DFT results

1. BeCdSe2 (I-42d): PBEsol lowest zone-center optical phonon frequency (negative if imaginary) 57.75 cm⁻¹
2. Pt2Cu13 (P-1): EAM (force field) bulk modulus 137 GPa
3. Tl2Cu2HfSe4 (C2/m), (010) surface plane, 7.7 Å thick: HISS+SOC computed energy band gap 1.90 eV
4. LiScNiSi (F-43m): HISS computed largest spacing between adjacent energy levels near the Fermi level 0.959 eV, computed gap between the highest occupied and lowest unoccupied levels 0.959 eV
5. AlB2-type TiB2 (P6/mmm): PBEsol density of states within about 0.4 eV of the Fermi energy 0.137 states/eV per atom
6. Sn2Si7C (R3m), (11-20) surface plane, 5.8 Å thick: PBEsol E_surf 1.14 J/m^2
7. Fe2PtPd (P4/mmm), (110) surface plane, 7.6 Å thick: r²SCAN density of states within about 0.2 eV of the Fermi energy 0.752 states/eV per atom, spin polarization around the Fermi energy -67.36 %, largest local magnetic moment (spin contribution) 3.336 Bohr magnetons
8. Mg2HgZn2Se5 (I-4m2), P substituting for Se (next to 4 Mg), 1 in 25: PBE0 (remark: doubtful: the k-mesh, or the interpolation on it, may be too coarse) computed largest spacing between adjacent energy levels near the Fermi level 1.688 eV
9. SrCuGaN (P4/nmm), (100) surface plane, 11.2 Å thick: OFR2 (remark: doubtful: it includes the strain energy of another functional's geometry) E_surf 1.02 J/m^2
10. HfZrV2Se8 (C2/m), sheet, 2 layers: LDA net magnetic moment μ 0.18 μB per atom
11. Ni2Al2Se5 (P-3m1), ultrathin sheet, thickness 1 layer: rVV10 (remark: not the ground state; doubtful) density of states within about 0.2 eV of the Fermi energy 0.462 states/eV per atom
12. Pt7Ni (Fm-3m), neutral B interstitial, 32-atom cell: PBEsol largest displacement of a host atom 0.131 Å
13. Mn2AuS4 (Fd-3m), gold-site silver, 1/4 substitution: HISS density of states within about 0.4 eV of the Fermi energy 0.232 states/eV per atom, spin polarization around the Fermi energy 99.34 %, total spin moment per cell 28 Bohr magnetons, largest local magnetic moment (spin contribution) 4.160 Bohr magnetons
14. Sc2SnN, film, in (11-20) orientation,, ~10 Å thick, indexed on the ordered crystal's axes, outermost Sc replaced by Y: PBEsol computed energy band gap 0.00 eV
15. ZrTi3Ta4Ge4 (Amm2): PET-OMat-S (machine-learned potential) transverse elastic wave velocity in the polycrystal 2.104 km/s, Debye temperature ΘD from the average sound velocity 270.8 K
16. GdNiO3 (Pnma), (100) surface plane, 10.9 Å thick: PBEsol avg. NN distance rNN 1.963 Å, slab thickness d between the centres of the outermost atoms 10.02 Å, minimum atomic pair distance r_min 1.824 Å